DFT results

## GdB2C (Pbam)
r2SCAN results
formation energy per atom: -0.56 eV/atom